DFT results

* Fe2B (space group P-62m, no. 189): DFT-r2SCAN net magnetic moment μ 1.49 μ_B/atom [experiment: Fe2B (CuAl2 type, I4/mcm): saturation moment per atom = 1.27 μB]
* Ga(OH)2Cl (space group Cc, no. 9): DFT-r2SCAN net magnetic moment μ 0.00 μ_B/atom
* Sr4Te3 (space group R-3m, no. 166): DFT-r2SCAN net magnetic moment μ 0.00 μ_B/atom
* Ta4VSb11O32 (space group P1, no. 1): DFT-r2SCAN net magnetic moment μ 0.00 μ_B/atom
* Pt6In (space group P6_3/m, no. 176): DFT-r2SCAN net magnetic moment μ 0.00 μ_B/atom
* Ti4Hg2InC3 (space group P3m1, no. 156): DFT-r2SCAN net magnetic moment μ 0.00 μ_B/atom
* Ta4Nb3WSi16 (space group P222, no. 16): DFT-r2SCAN net magnetic moment μ 0.00 μ_B/atom
* S3O8 (space group P1, no. 1): HSEsol net magnetic moment μ 0.00 μ_B/atom
* Ag2Te2S (space group C2/m, no. 12): r²SCAN+rVV10 net magnetic moment μ 0.00 μ_B/atom
* Hf2WO6F2 (space group Cmm2, no. 35): DFT-r2SCAN net magnetic moment μ 0.00 μ_B/atom
* ThCr2Si2-type YIr2Si2: DFT-r2SCAN net magnetic moment μ 0.00 μ_B/atom
* ScZr5O6 (space group P-62m, no. 189): DFT-r2SCAN net magnetic moment μ 0.00 μ_B/atom
* NaMo3Si6N12 (space group P-62m, no. 189): r²SCAN+rVV10 net magnetic moment μ 0.00 μ_B/atom
* V2B5 (space group P6/mmm, no. 191): DFT-r2SCAN net magnetic moment μ 0.00 μ_B/atom
* BiNiO3 (space group R3, no. 146): r²SCAN+U net magnetic moment μ 0.00 μ_B/atom
* Zr3SeS4 (space group R-3m, no. 166): DFT-r2SCAN net magnetic moment μ 0.00 μ_B/atom
* MgIn2S4 (space group Imma): r²SCAN+rVV10 net magnetic moment μ 0.00 μ_B/atom
* eta-Ta2N3: DFT-r2SCAN net magnetic moment μ 0.00 μ_B/atom
* In23MoAs8Te24 (space group Cm, no. 8): r²SCAN+rVV10 (remark: the magnetic order is undecided) net magnetic moment μ 0.00 μ_B/atom
* Cd16Be3SnS20 (space group I-4, no. 82): r²SCANh net magnetic moment μ 0.00 μ_B/atom
* MgPdTe2 (space group P4/mmm): r²SCAN+rVV10 net magnetic moment μ 0.00 μ_B/atom
* Zr2TlO (space group P-3m1, no. 164): DFT-r2SCAN net magnetic moment μ 0.00 μ_B/atom
* Ba4GeTe2 (space group I-42d, no. 122): r²SCAN+rVV10 net magnetic moment μ 0.00 μ_B/atom
* Cs3Bi7O9Te3 (space group P6_3, no. 173): DFT-r2SCAN net magnetic moment μ 0.00 μ_B/atom